Simulation summary

Q: What does Boltzmann equation in r²SCAN, with Te's mass set to 32 give for La₂TeS₂ [P3̄m1] (temperature: 300, mass of: Te, mass: 32.0)?
A: The off-diagonal share of the phonon thermal conductivity at room temperature from r2SCAN Boltzmann transport with one atomic species assigned a different mass is 1.64 %, the relative weight of four-phonon processes in the scattering of heat-conducting phonons at room temperature after changing the mass of one atomic species (r2SCAN Boltzmann transport) is 5.5 %, the mean free path above which phonons carry half of the heat at room temperature (Boltzmann transport equation, r²SCAN, altered mass for one element) is 53.1 nm, the κL along a at room temperature (BTE, r2SCAN, one element's mass modified) is 4.74 W m-1 K-1, the phonon thermal conductivity along the b axis at room temperature from r²SCAN Boltzmann transport calculations with the mass of one atomic species modified is 4.74 W m-1 K-1 and the lattice thermal conductivity along the c axis at room temperature (BTE, r2SCAN, one element's mass modified) is 3.79 W m-1 K-1.

Q: What does Boltzmann equation in r²SCAN, with Sb's mass set to 31 give for ordered Mg₀.₅Zn₀.₅SiSb₂ [I4̄] (temperature: 300, mass of: Sb, mass: 31.0)?
A: The off-diagonal share of the phonon thermal conductivity at room temperature from r2SCAN Boltzmann transport with one atomic species assigned a different mass is 0.91 %, the relative weight of four-phonon processes in the scattering of heat-conducting phonons at room temperature after changing the mass of one atomic species (r2SCAN Boltzmann transport) is 8.6 %, the mean free path above which phonons carry half of the heat at room temperature (Boltzmann transport equation, r²SCAN, altered mass for one element) is 234.2 nm, the κL along a at room temperature (BTE, r2SCAN, one element's mass modified) is 10.70 W m-1 K-1, the phonon thermal conductivity along the b axis at room temperature from r²SCAN Boltzmann transport calculations with the mass of one atomic species modified is 10.70 W m-1 K-1 and the lattice thermal conductivity along the c axis at room temperature (BTE, r2SCAN, one element's mass modified) is 10.10 W m-1 K-1.

Q: What does Boltzmann equation in r²SCAN, with Ag's mass set to 63.5 give for Ag₂MgSiSeS₃ [Cm] (temperature: 300, mass of: Ag, mass: 63.5)?
A: The off-diagonal share of the phonon thermal conductivity at room temperature from r2SCAN Boltzmann transport with one atomic species assigned a different mass is 19.23 %, the relative weight of four-phonon processes in the scattering of heat-conducting phonons at room temperature after changing the mass of one atomic species (r2SCAN Boltzmann transport) is 26.8 %, the mean free path above which phonons carry half of the heat at room temperature (Boltzmann transport equation, r²SCAN, altered mass for one element) is 13.5 nm, the κL along a at room temperature (BTE, r2SCAN, one element's mass modified) is 0.97 W m-1 K-1, the phonon thermal conductivity along the b axis at room temperature from r²SCAN Boltzmann transport calculations with the mass of one atomic species modified is 1.27 W m-1 K-1 and the lattice thermal conductivity along the c axis at room temperature (BTE, r2SCAN, one element's mass modified) is 0.89 W m-1 K-1.

Task: estimate the Boltzmann equation in r²SCAN, with O's mass set to 64 result for MgSn2O3 [Pnma] (temperature: 300, mass of: O, mass: 64.0).
Answer: off-diagonal share of the phonon thermal conductivity at room temperature from r2SCAN Boltzmann transport with one atomic species assigned a different mass 11.30 %, relative weight of four-phonon processes in the scattering of heat-conducting phonons at room temperature after changing the mass of one atomic species (r2SCAN Boltzmann transport) 10.1 %, mean free path above which phonons carry half of the heat at room temperature (Boltzmann transport equation, r²SCAN, altered mass for one element) 21.6 nm, κL along a at room temperature (BTE, r2SCAN, one element's mass modified) 2.06 W m-1 K-1, phonon thermal conductivity along the b axis at room temperature from r²SCAN Boltzmann transport calculations with the mass of one atomic species modified 4.20 W m-1 K-1 and lattice thermal conductivity along the c axis at room temperature (BTE, r2SCAN, one element's mass modified) 2.25 W m-1 K-1

Task: estimate the Boltzmann equation in r²SCAN, with Ca's mass set to 300 result for monticellite (calcium magnesium orthosilicate) [Pnma] (temperature: 300, mass of: Ca, mass: 300.0).
Answer: off-diagonal share of the phonon thermal conductivity at room temperature from r2SCAN Boltzmann transport with one atomic species assigned a different mass 5.45 %, relative weight of four-phonon processes in the scattering of heat-conducting phonons at room temperature after changing the mass of one atomic species (r2SCAN Boltzmann transport) 5.2 %, mean free path above which phonons carry half of the heat at room temperature (Boltzmann transport equation, r²SCAN, altered mass for one element) 52.6 nm, κL along a at room temperature (BTE, r2SCAN, one element's mass modified) 3.18 W m-1 K-1, phonon thermal conductivity along the b axis at room temperature from r²SCAN Boltzmann transport calculations with the mass of one atomic species modified 5.01 W m-1 K-1 and lattice thermal conductivity along the c axis at room temperature (BTE, r2SCAN, one element's mass modified) 5.28 W m-1 K-1

Q: What does Boltzmann equation in r²SCAN, with P's mass set to 65.4 give for wurtzite-derived Zn₂PN₃ (temperature: 300, grain: 20, mass of: P, mass: 65.4)?
A: The off-diagonal share of the phonon thermal conductivity at room temperature from r2SCAN Boltzmann transport with one atomic species assigned a different mass is 1.00 %, the relative weight of four-phonon processes in the scattering of heat-conducting phonons at room temperature after changing the mass of one atomic species (r2SCAN Boltzmann transport) is 4.0 %, the mean free path above which phonons carry half of the heat at room temperature (Boltzmann transport equation, r²SCAN, altered mass for one element) is 302.8 nm, the κL along a at room temperature (BTE, r2SCAN, one element's mass modified) is 29.84 W m-1 K-1, the phonon thermal conductivity along the b axis at room temperature from r²SCAN Boltzmann transport calculations with the mass of one atomic species modified is 28.24 W m-1 K-1 and the lattice thermal conductivity along the c axis at room temperature (BTE, r2SCAN, one element's mass modified) is 34.00 W m-1 K-1.

Q: What does Boltzmann equation in r²SCAN+rVV10, with Ag's mass set to 63.5 give for ordered AgIn₀.₅Ga₀.₅Te₂ [I4̄] (temperature: 300, mass of: Ag, mass: 63.5)?
A: The off-diagonal share of the phonon thermal conductivity at room temperature from r2SCAN Boltzmann transport with one atomic species assigned a different mass is 5.11 %, the relative weight of four-phonon processes in the scattering of heat-conducting phonons at room temperature after changing the mass of one atomic species (r2SCAN Boltzmann transport) is 28.2 %, the mean free path above which phonons carry half of the heat at room temperature (Boltzmann transport equation, r²SCAN, altered mass for one element) is 46.8 nm, the κL along a at room temperature (BTE, r2SCAN, one element's mass modified) is 1.89 W m-1 K-1, the phonon thermal conductivity along the b axis at room temperature from r²SCAN Boltzmann transport calculations with the mass of one atomic species modified is 1.89 W m-1 K-1 and the lattice thermal conductivity along the c axis at room temperature (BTE, r2SCAN, one element's mass modified) is 1.74 W m-1 K-1.

Task: estimate the Boltzmann equation in r²SCAN+rVV10, with Cs's mass set to 23 result for Cs₂Zn₃SnP₄ [C222] (temperature: 300, mass of: Cs, mass: 23.0).
Answer: off-diagonal share of the phonon thermal conductivity at room temperature from r2SCAN Boltzmann transport with one atomic species assigned a different mass 10.00 %, relative weight of four-phonon processes in the scattering of heat-conducting phonons at room temperature after changing the mass of one atomic species (r2SCAN Boltzmann transport) 8.0 %, mean free path above which phonons carry half of the heat at room temperature (Boltzmann transport equation, r²SCAN, altered mass for one element) 19.1 nm, κL along a at room temperature (BTE, r2SCAN, one element's mass modified) 0.96 W m-1 K-1, phonon thermal conductivity along the b axis at room temperature from r²SCAN Boltzmann transport calculations with the mass of one atomic species modified 2.58 W m-1 K-1 and lattice thermal conductivity along the c axis at room temperature (BTE, r2SCAN, one element's mass modified) 2.52 W m-1 K-1

Task: estimate the Boltzmann equation in r²SCAN, with Lu's mass set to 57.8 result for Lu₂ZrO₅ [Cmcm] (temperature: 300, mass of: Lu, mass: 57.8).
Answer: off-diagonal share of the phonon thermal conductivity at room temperature from r2SCAN Boltzmann transport with one atomic species assigned a different mass 3.51 %, relative weight of four-phonon processes in the scattering of heat-conducting phonons at room temperature after changing the mass of one atomic species (r2SCAN Boltzmann transport) 6.7 %, mean free path above which phonons carry half of the heat at room temperature (Boltzmann transport equation, r²SCAN, altered mass for one element) 65.7 nm, κL along a at room temperature (BTE, r2SCAN, one element's mass modified) 13.68 W m-1 K-1, phonon thermal conductivity along the b axis at room temperature from r²SCAN Boltzmann transport calculations with the mass of one atomic species modified 10.07 W m-1 K-1 and lattice thermal conductivity along the c axis at room temperature (BTE, r2SCAN, one element's mass modified) 15.30 W m-1 K-1

Q: What does Boltzmann equation in r²SCAN+rVV10, with S's mass set to 79 give for Cu₂ZnGeTe₂S₂ [C2] (temperature: 300, mass of: S, mass: 79.0)?
A: The off-diagonal share of the phonon thermal conductivity at room temperature from r2SCAN Boltzmann transport with one atomic species assigned a different mass is 1.57 %, the relative weight of four-phonon processes in the scattering of heat-conducting phonons at room temperature after changing the mass of one atomic species (r2SCAN Boltzmann transport) is 11.4 %, the mean free path above which phonons carry half of the heat at room temperature (Boltzmann transport equation, r²SCAN, altered mass for one element) is 118.1 nm, the κL along a at room temperature (BTE, r2SCAN, one element's mass modified) is 6.22 W m-1 K-1, the phonon thermal conductivity along the b axis at room temperature from r²SCAN Boltzmann transport calculations with the mass of one atomic species modified is 6.15 W m-1 K-1 and the lattice thermal conductivity along the c axis at room temperature (BTE, r2SCAN, one element's mass modified) is 6.34 W m-1 K-1.

Task: estimate the Boltzmann equation in r²SCAN+rVV10, with Ag's mass set to 65 result for AgAlSeS [Cc] (temperature: 300, mass of: Ag, mass: 65.0).
Answer: off-diagonal share of the phonon thermal conductivity at room temperature from r2SCAN Boltzmann transport with one atomic species assigned a different mass 16.37 %, relative weight of four-phonon processes in the scattering of heat-conducting phonons at room temperature after changing the mass of one atomic species (r2SCAN Boltzmann transport) 30.2 %, mean free path above which phonons carry half of the heat at room temperature (Boltzmann transport equation, r²SCAN, altered mass for one element) 4.7 nm, κL along a at room temperature (BTE, r2SCAN, one element's mass modified) 0.93 W m-1 K-1, phonon thermal conductivity along the b axis at room temperature from r²SCAN Boltzmann transport calculations with the mass of one atomic species modified 0.84 W m-1 K-1 and lattice thermal conductivity along the c axis at room temperature (BTE, r2SCAN, one element's mass modified) 1.02 W m-1 K-1

Q: What does Boltzmann equation in r²SCAN, with Rb's mass set to 204.4 give for RbAlF4 [Pmmn] (temperature: 300, mass of: Rb, mass: 204.4)?
A: The off-diagonal share of the phonon thermal conductivity at room temperature from r2SCAN Boltzmann transport with one atomic species assigned a different mass is 18.41 %, the relative weight of four-phonon processes in the scattering of heat-conducting phonons at room temperature after changing the mass of one atomic species (r2SCAN Boltzmann transport) is 15.0 %, the mean free path above which phonons carry half of the heat at room temperature (Boltzmann transport equation, r²SCAN, altered mass for one element) is 2.4 nm, the κL along a at room temperature (BTE, r2SCAN, one element's mass modified) is 3.68 W m-1 K-1, the phonon thermal conductivity along the b axis at room temperature from r²SCAN Boltzmann transport calculations with the mass of one atomic species modified is 3.78 W m-1 K-1 and the lattice thermal conductivity along the c axis at room temperature (BTE, r2SCAN, one element's mass modified) is 0.84 W m-1 K-1.

Q: What does Boltzmann equation in r²SCAN+rVV10, with Zn's mass set to 200.6 give for K₄ZnAs₂ [R3̄m] (temperature: 300, mass of: Zn, mass: 200.6)?
A: The off-diagonal share of the phonon thermal conductivity at room temperature from r2SCAN Boltzmann transport with one atomic species assigned a different mass is 8.33 %, the relative weight of four-phonon processes in the scattering of heat-conducting phonons at room temperature after changing the mass of one atomic species (r2SCAN Boltzmann transport) is 10.4 %, the mean free path above which phonons carry half of the heat at room temperature (Boltzmann transport equation, r²SCAN, altered mass for one element) is 21.0 nm, the κL along a at room temperature (BTE, r2SCAN, one element's mass modified) is 1.23 W m-1 K-1, the phonon thermal conductivity along the b axis at room temperature from r²SCAN Boltzmann transport calculations with the mass of one atomic species modified is 1.23 W m-1 K-1 and the lattice thermal conductivity along the c axis at room temperature (BTE, r2SCAN, one element's mass modified) is 1.32 W m-1 K-1.

Q: What does Boltzmann equation in r²SCAN, with Ti's mass set to 148.6 give for ordered Hf₀.₅Ti₀.₅O₂ [P2₁2₁2] (temperature: 300, mass of: Ti, mass: 148.6)?
A: The off-diagonal share of the phonon thermal conductivity at room temperature from r2SCAN Boltzmann transport with one atomic species assigned a different mass is 9.00 %, the relative weight of four-phonon processes in the scattering of heat-conducting phonons at room temperature after changing the mass of one atomic species (r2SCAN Boltzmann transport) is 10.0 %, the mean free path above which phonons carry half of the heat at room temperature (Boltzmann transport equation, r²SCAN, altered mass for one element) is 21.9 nm, the κL along a at room temperature (BTE, r2SCAN, one element's mass modified) is 5.22 W m-1 K-1, the phonon thermal conductivity along the b axis at room temperature from r²SCAN Boltzmann transport calculations with the mass of one atomic species modified is 5.56 W m-1 K-1 and the lattice thermal conductivity along the c axis at room temperature (BTE, r2SCAN, one element's mass modified) is 3.64 W m-1 K-1.

Q: What does Boltzmann equation in r²SCAN, with Al's mass set to 69.7 give for 2H-copper aluminum dioxide (temperature: 300, mass of: Al, mass: 69.7)?
A: The off-diagonal share of the phonon thermal conductivity at room temperature from r2SCAN Boltzmann transport with one atomic species assigned a different mass is 0.29 %, the relative weight of four-phonon processes in the scattering of heat-conducting phonons at room temperature after changing the mass of one atomic species (r2SCAN Boltzmann transport) is 7.4 %, the mean free path above which phonons carry half of the heat at room temperature (Boltzmann transport equation, r²SCAN, altered mass for one element) is 217.4 nm, the κL along a at room temperature (BTE, r2SCAN, one element's mass modified) is 39.56 W m-1 K-1, the phonon thermal conductivity along the b axis at room temperature from r²SCAN Boltzmann transport calculations with the mass of one atomic species modified is 39.56 W m-1 K-1 and the lattice thermal conductivity along the c axis at room temperature (BTE, r2SCAN, one element's mass modified) is 67.76 W m-1 K-1.

Q: What does Boltzmann equation in r²SCAN, with S's mass set to 8 give for Ba₂S₃ [I4₁md] (temperature: 300, grain: 20, mass of: S, mass: 8.0)?
A: The off-diagonal share of the phonon thermal conductivity at room temperature from r2SCAN Boltzmann transport with one atomic species assigned a different mass is 21.36 %, the relative weight of four-phonon processes in the scattering of heat-conducting phonons at room temperature after changing the mass of one atomic species (r2SCAN Boltzmann transport) is 29.0 %, the mean free path above which phonons carry half of the heat at room temperature (Boltzmann transport equation, r²SCAN, altered mass for one element) is 8.7 nm, the κL along a at room temperature (BTE, r2SCAN, one element's mass modified) is 1.22 W m-1 K-1, the phonon thermal conductivity along the b axis at room temperature from r²SCAN Boltzmann transport calculations with the mass of one atomic species modified is 1.22 W m-1 K-1 and the lattice thermal conductivity along the c axis at room temperature (BTE, r2SCAN, one element's mass modified) is 0.68 W m-1 K-1.

Q: What does Boltzmann equation in r²SCAN, with N's mass set to 70 give for ZnIn₂GeN₄ [I4̄2m] (temperature: 300, mass of: N, mass: 70.0)?
A: The off-diagonal share of the phonon thermal conductivity at room temperature from r2SCAN Boltzmann transport with one atomic species assigned a different mass is 0.56 %, the relative weight of four-phonon processes in the scattering of heat-conducting phonons at room temperature after changing the mass of one atomic species (r2SCAN Boltzmann transport) is 5.9 %, the mean free path above which phonons carry half of the heat at room temperature (Boltzmann transport equation, r²SCAN, altered mass for one element) is 99.1 nm, the κL along a at room temperature (BTE, r2SCAN, one element's mass modified) is 27.70 W m-1 K-1, the phonon thermal conductivity along the b axis at room temperature from r²SCAN Boltzmann transport calculations with the mass of one atomic species modified is 27.70 W m-1 K-1 and the lattice thermal conductivity along the c axis at room temperature (BTE, r2SCAN, one element's mass modified) is 27.31 W m-1 K-1.

Q: What does Boltzmann equation in r²SCAN+rVV10, with Mg's mass set to 127.6 give for wurtzite magnesium telluride [P6₃mc] (temperature: 300, mass of: Mg, mass: 127.6)?
A: The off-diagonal share of the phonon thermal conductivity at room temperature from r2SCAN Boltzmann transport with one atomic species assigned a different mass is 0.51 %, the relative weight of four-phonon processes in the scattering of heat-conducting phonons at room temperature after changing the mass of one atomic species (r2SCAN Boltzmann transport) is 20.2 %, the mean free path above which phonons carry half of the heat at room temperature (Boltzmann transport equation, r²SCAN, altered mass for one element) is 114.4 nm, the κL along a at room temperature (BTE, r2SCAN, one element's mass modified) is 7.35 W m-1 K-1, the phonon thermal conductivity along the b axis at room temperature from r²SCAN Boltzmann transport calculations with the mass of one atomic species modified is 7.35 W m-1 K-1 and the lattice thermal conductivity along the c axis at room temperature (BTE, r2SCAN, one element's mass modified) is 7.68 W m-1 K-1.

Task: estimate the Boltzmann equation in r²SCAN+rVV10, with S's mass set to 79 result for MgIn2Se2S2 [R-3m] (temperature: 300, grain: 50, mass of: S, mass: 79.0).
Answer: off-diagonal share of the phonon thermal conductivity at room temperature from r2SCAN Boltzmann transport with one atomic species assigned a different mass 1.79 %, relative weight of four-phonon processes in the scattering of heat-conducting phonons at room temperature after changing the mass of one atomic species (r2SCAN Boltzmann transport) 12.0 %, mean free path above which phonons carry half of the heat at room temperature (Boltzmann transport equation, r²SCAN, altered mass for one element) 47.0 nm, κL along a at room temperature (BTE, r2SCAN, one element's mass modified) 8.94 W m-1 K-1, phonon thermal conductivity along the b axis at room temperature from r²SCAN Boltzmann transport calculations with the mass of one atomic species modified 8.94 W m-1 K-1 and lattice thermal conductivity along the c axis at room temperature (BTE, r2SCAN, one element's mass modified) 1.43 W m-1 K-1

Q: What does Boltzmann equation in r²SCAN, with Li's mass set to 63.5 give for LiPN₂ [I4̄2d] (temperature: 300, mass of: Li, mass: 63.5)?
A: The off-diagonal share of the phonon thermal conductivity at room temperature from r2SCAN Boltzmann transport with one atomic species assigned a different mass is 2.11 %, the relative weight of four-phonon processes in the scattering of heat-conducting phonons at room temperature after changing the mass of one atomic species (r2SCAN Boltzmann transport) is 6.2 %, the mean free path above which phonons carry half of the heat at room temperature (Boltzmann transport equation, r²SCAN, altered mass for one element) is 92.8 nm, the κL along a at room temperature (BTE, r2SCAN, one element's mass modified) is 15.95 W m-1 K-1, the phonon thermal conductivity along the b axis at room temperature from r²SCAN Boltzmann transport calculations with the mass of one atomic species modified is 15.95 W m-1 K-1 and the lattice thermal conductivity along the c axis at room temperature (BTE, r2SCAN, one element's mass modified) is 15.51 W m-1 K-1.

Task: estimate the Boltzmann equation in r²SCAN+rVV10, with Ca's mass set to 118.7 result for CaSn₄Te₅ [R3̄m] (temperature: 300, mass of: Ca, mass: 118.7).
Answer: off-diagonal share of the phonon thermal conductivity at room temperature from r2SCAN Boltzmann transport with one atomic species assigned a different mass 34.29 %, relative weight of four-phonon processes in the scattering of heat-conducting phonons at room temperature after changing the mass of one atomic species (r2SCAN Boltzmann transport) 23.8 %, mean free path above which phonons carry half of the heat at room temperature (Boltzmann transport equation, r²SCAN, altered mass for one element) 3.4 nm, κL along a at room temperature (BTE, r2SCAN, one element's mass modified) 1.31 W m-1 K-1, phonon thermal conductivity along the b axis at room temperature from r²SCAN Boltzmann transport calculations with the mass of one atomic species modified 1.31 W m-1 K-1 and lattice thermal conductivity along the c axis at room temperature (BTE, r2SCAN, one element's mass modified) 1.19 W m-1 K-1

Task: estimate the Boltzmann equation in r²SCAN+D4, with Br's mass set to 16 result for molybdenum dioxydibromide (MoO₂Br₂) [Cc] (temperature: 300, mass of: Br, mass: 16.0).
Answer: off-diagonal share of the phonon thermal conductivity at room temperature from r2SCAN Boltzmann transport with one atomic species assigned a different mass 5.83 %, relative weight of four-phonon processes in the scattering of heat-conducting phonons at room temperature after changing the mass of one atomic species (r2SCAN Boltzmann transport) 14.0 %, mean free path above which phonons carry half of the heat at room temperature (Boltzmann transport equation, r²SCAN, altered mass for one element) 8.8 nm, κL along a at room temperature (BTE, r2SCAN, one element's mass modified) 0.93 W m-1 K-1, phonon thermal conductivity along the b axis at room temperature from r²SCAN Boltzmann transport calculations with the mass of one atomic species modified 3.60 W m-1 K-1 and lattice thermal conductivity along the c axis at room temperature (BTE, r2SCAN, one element's mass modified) 4.64 W m-1 K-1

Task: estimate the Boltzmann equation in r²SCAN, with S's mass set to 79 result for Ga₂SiS [I4̄2d] (temperature: 300, grain: 20, mass of: S, mass: 79.0).
Answer: off-diagonal share of the phonon thermal conductivity at room temperature from r2SCAN Boltzmann transport with one atomic species assigned a different mass 1.57 %, relative weight of four-phonon processes in the scattering of heat-conducting phonons at room temperature after changing the mass of one atomic species (r2SCAN Boltzmann transport) 8.1 %, mean free path above which phonons carry half of the heat at room temperature (Boltzmann transport equation, r²SCAN, altered mass for one element) 97.3 nm, κL along a at room temperature (BTE, r2SCAN, one element's mass modified) 10.85 W m-1 K-1, phonon thermal conductivity along the b axis at room temperature from r²SCAN Boltzmann transport calculations with the mass of one atomic species modified 10.85 W m-1 K-1 and lattice thermal conductivity along the c axis at room temperature (BTE, r2SCAN, one element's mass modified) 10.48 W m-1 K-1

Q: What does Boltzmann equation in r²SCAN+rVV10, with Zn's mass set to 115 give for ZnIn₂SnP₄ [I4̄2m] (temperature: 300, mass of: Zn, mass: 115.0)?
A: The off-diagonal share of the phonon thermal conductivity at room temperature from r2SCAN Boltzmann transport with one atomic species assigned a different mass is 0.41 %, the relative weight of four-phonon processes in the scattering of heat-conducting phonons at room temperature after changing the mass of one atomic species (r2SCAN Boltzmann transport) is 15.3 %, the mean free path above which phonons carry half of the heat at room temperature (Boltzmann transport equation, r²SCAN, altered mass for one element) is 349.9 nm, the κL along a at room temperature (BTE, r2SCAN, one element's mass modified) is 32.01 W m-1 K-1, the phonon thermal conductivity along the b axis at room temperature from r²SCAN Boltzmann transport calculations with the mass of one atomic species modified is 32.01 W m-1 K-1 and the lattice thermal conductivity along the c axis at room temperature (BTE, r2SCAN, one element's mass modified) is 31.95 W m-1 K-1.

Task: estimate the Boltzmann equation in r²SCAN, with Ge's mass set to 28.1 result for wurtzite-stannite Cu2ZnGeS4 [Pmn21] (temperature: 300, mass of: Ge, mass: 28.1).
Answer: off-diagonal share of the phonon thermal conductivity at room temperature from r2SCAN Boltzmann transport with one atomic species assigned a different mass 2.00 %, relative weight of four-phonon processes in the scattering of heat-conducting phonons at room temperature after changing the mass of one atomic species (r2SCAN Boltzmann transport) 13.0 %, mean free path above which phonons carry half of the heat at room temperature (Boltzmann transport equation, r²SCAN, altered mass for one element) 209.3 nm, κL along a at room temperature (BTE, r2SCAN, one element's mass modified) 8.14 W m-1 K-1, phonon thermal conductivity along the b axis at room temperature from r²SCAN Boltzmann transport calculations with the mass of one atomic species modified 7.14 W m-1 K-1 and lattice thermal conductivity along the c axis at room temperature (BTE, r2SCAN, one element's mass modified) 8.88 W m-1 K-1

Q: What does Boltzmann equation in r²SCAN, with Zn's mass set to 9 give for ZnGeAsP [I2₁2₁2₁] (temperature: 300, mass of: Zn, mass: 9.0)?
A: The off-diagonal share of the phonon thermal conductivity at room temperature from r2SCAN Boltzmann transport with one atomic species assigned a different mass is 0.00 %, the relative weight of four-phonon processes in the scattering of heat-conducting phonons at room temperature after changing the mass of one atomic species (r2SCAN Boltzmann transport) is 7.0 %, the mean free path above which phonons carry half of the heat at room temperature (Boltzmann transport equation, r²SCAN, altered mass for one element) is 320.0 nm, the κL along a at room temperature (BTE, r2SCAN, one element's mass modified) is 32.11 W m-1 K-1, the phonon thermal conductivity along the b axis at room temperature from r²SCAN Boltzmann transport calculations with the mass of one atomic species modified is 33.38 W m-1 K-1 and the lattice thermal conductivity along the c axis at room temperature (BTE, r2SCAN, one element's mass modified) is 30.71 W m-1 K-1.

Q: What does Boltzmann equation in r²SCAN, with Sm's mass set to 88.9 give for Sm₃GaO₆ [Cmc2₁] (temperature: 300, mass of: Sm, mass: 88.9)?
A: The off-diagonal share of the phonon thermal conductivity at room temperature from r2SCAN Boltzmann transport with one atomic species assigned a different mass is 7.90 %, the relative weight of four-phonon processes in the scattering of heat-conducting phonons at room temperature after changing the mass of one atomic species (r2SCAN Boltzmann transport) is 4.3 %, the mean free path above which phonons carry half of the heat at room temperature (Boltzmann transport equation, r²SCAN, altered mass for one element) is 52.9 nm, the κL along a at room temperature (BTE, r2SCAN, one element's mass modified) is 5.29 W m-1 K-1, the phonon thermal conductivity along the b axis at room temperature from r²SCAN Boltzmann transport calculations with the mass of one atomic species modified is 4.34 W m-1 K-1 and the lattice thermal conductivity along the c axis at room temperature (BTE, r2SCAN, one element's mass modified) is 6.54 W m-1 K-1.

Task: estimate the Boltzmann equation in r²SCAN, with Ti's mass set to 91.2 result for TiW₂O₈ [C2/c] (temperature: 300, mass of: Ti, mass: 91.2).
Answer: off-diagonal share of the phonon thermal conductivity at room temperature from r2SCAN Boltzmann transport with one atomic species assigned a different mass 26.22 %, relative weight of four-phonon processes in the scattering of heat-conducting phonons at room temperature after changing the mass of one atomic species (r2SCAN Boltzmann transport) 4.9 %, mean free path above which phonons carry half of the heat at room temperature (Boltzmann transport equation, r²SCAN, altered mass for one element) 3.6 nm, κL along a at room temperature (BTE, r2SCAN, one element's mass modified) 2.54 W m-1 K-1, phonon thermal conductivity along the b axis at room temperature from r²SCAN Boltzmann transport calculations with the mass of one atomic species modified 2.53 W m-1 K-1 and lattice thermal conductivity along the c axis at room temperature (BTE, r2SCAN, one element's mass modified) 2.25 W m-1 K-1

Q: What does Boltzmann equation in r²SCAN, with Bi's mass set to 108.2 give for bismuth orthoborate (BiBO₃) [P2₁/c] (temperature: 300, mass of: Bi, mass: 108.2)?
A: The off-diagonal share of the phonon thermal conductivity at room temperature from r2SCAN Boltzmann transport with one atomic species assigned a different mass is 20.50 %, the relative weight of four-phonon processes in the scattering of heat-conducting phonons at room temperature after changing the mass of one atomic species (r2SCAN Boltzmann transport) is 15.9 %, the mean free path above which phonons carry half of the heat at room temperature (Boltzmann transport equation, r²SCAN, altered mass for one element) is 8.1 nm, the κL along a at room temperature (BTE, r2SCAN, one element's mass modified) is 2.14 W m-1 K-1, the phonon thermal conductivity along the b axis at room temperature from r²SCAN Boltzmann transport calculations with the mass of one atomic species modified is 2.25 W m-1 K-1 and the lattice thermal conductivity along the c axis at room temperature (BTE, r2SCAN, one element's mass modified) is 2.41 W m-1 K-1.

Q: What does Boltzmann equation in r²SCAN, with Hf's mass set to 91.2 give for Hf₃Ni₃Sb₄ [I4̄3d] (temperature: 300, mass of: Hf, mass: 91.2)?
A: The off-diagonal share of the phonon thermal conductivity at room temperature from r2SCAN Boltzmann transport with one atomic species assigned a different mass is 8.41 %, the relative weight of four-phonon processes in the scattering of heat-conducting phonons at room temperature after changing the mass of one atomic species (r2SCAN Boltzmann transport) is 4.8 %, the mean free path above which phonons carry half of the heat at room temperature (Boltzmann transport equation, r²SCAN, altered mass for one element) is 29.6 nm, the κL along a at room temperature (BTE, r2SCAN, one element's mass modified) is 3.67 W m-1 K-1, the phonon thermal conductivity along the b axis at room temperature from r²SCAN Boltzmann transport calculations with the mass of one atomic species modified is 3.67 W m-1 K-1 and the lattice thermal conductivity along the c axis at room temperature (BTE, r2SCAN, one element's mass modified) is 3.67 W m-1 K-1.

Task: estimate the Boltzmann equation in r²SCAN+rVV10, with Se's mass set to 29.3 result for 1T-hafnium(IV) selenide [P3̄m1] (temperature: 300, mass of: Se, mass: 29.3).
Answer: off-diagonal share of the phonon thermal conductivity at room temperature from r2SCAN Boltzmann transport with one atomic species assigned a different mass 0.81 %, relative weight of four-phonon processes in the scattering of heat-conducting phonons at room temperature after changing the mass of one atomic species (r2SCAN Boltzmann transport) 7.1 %, mean free path above which phonons carry half of the heat at room temperature (Boltzmann transport equation, r²SCAN, altered mass for one element) 90.1 nm, κL along a at room temperature (BTE, r2SCAN, one element's mass modified) 16.37 W m-1 K-1, phonon thermal conductivity along the b axis at room temperature from r²SCAN Boltzmann transport calculations with the mass of one atomic species modified 16.37 W m-1 K-1 and lattice thermal conductivity along the c axis at room temperature (BTE, r2SCAN, one element's mass modified) 2.67 W m-1 K-1

Q: What does Boltzmann equation in r²SCAN, with Al's mass set to 150 give for chalcopyrite CuAlS2 [I-42d] (temperature: 300, mass of: Al, mass: 150.0)?
A: The off-diagonal share of the phonon thermal conductivity at room temperature from r2SCAN Boltzmann transport with one atomic species assigned a different mass is 1.00 %, the relative weight of four-phonon processes in the scattering of heat-conducting phonons at room temperature after changing the mass of one atomic species (r2SCAN Boltzmann transport) is 19.0 %, the mean free path above which phonons carry half of the heat at room temperature (Boltzmann transport equation, r²SCAN, altered mass for one element) is 363.7 nm, the κL along a at room temperature (BTE, r2SCAN, one element's mass modified) is 12.66 W m-1 K-1, the phonon thermal conductivity along the b axis at room temperature from r²SCAN Boltzmann transport calculations with the mass of one atomic species modified is 12.66 W m-1 K-1 and the lattice thermal conductivity along the c axis at room temperature (BTE, r2SCAN, one element's mass modified) is 14.07 W m-1 K-1.